With EAM (force field), we obtain for gamma-TiCu ((100) in-plane biaxial strain of -1.2%) an energy difference ΔE with respect to the unstrained lattice of 0.459 meV atom⁻¹ and a mean in-plane stress (negative in compression) of -0.420 GPa.
Calculations on AuAlS2 [P2/c] (under uniaxial strain of +2.25% in the [001] direction, other dimensions fixed) with N12 yield an energy difference ΔE with respect to the unstrained lattice of 3.386 meV atom⁻¹ and a stress along the uniaxial loading direction (positive for tension) of 2.905 GPa.
With LDA, we obtain for indium(II) sulfide [R-3m] (strained +4.5% in shear between [11-20] and [0001]) an energy difference ΔE with respect to the unstrained lattice of 2.080 meV atom⁻¹ and a shearing stress of 0.578 GPa.
Calculations on CaNi4O8 [R-3m] (+0.5% biaxial strain in the (0001) plane) with SevenNet-l3i5 (machine-learned potential) yield an energy difference ΔE with respect to the unstrained lattice of 0.393 meV atom⁻¹ and a mean in-plane stress (negative in compression) of 1.047 GPa.
Calculations on MgZn2O3 [I4/mmm] ((001) in-plane biaxial strain of +1.5%) with GGA-PBEsol yield an energy difference ΔE with respect to the unstrained lattice of 2.718 meV atom⁻¹ and a mean in-plane stress (negative in compression) of 3.523 GPa.
Calculations on HfSiC2 [Pmc21] ((001) in-plane biaxial strain of -2.4%) with AM05 yield an energy difference ΔE with respect to the unstrained lattice of 15.67 meV atom⁻¹ and a mean in-plane stress (negative in compression) of -7.885 GPa.
With GGA-PBEsol, we obtain for SrH2PbO2BrCl [Cm] (uniaxially strained by +3% along [100]) an energy difference ΔE with respect to the unstrained lattice of 1.602 meV atom⁻¹ and a stress along the uniaxial loading direction (positive for tension) of 0.917 GPa.
With BEEF-vdW, we obtain for Ba2Y2O5 [C2/m] (uniaxially strained by -1.5% along [100]) an energy difference ΔE with respect to the unstrained lattice of 1.393 meV atom⁻¹ and a stress along the uniaxial loading direction (positive for tension) of -1.642 GPa.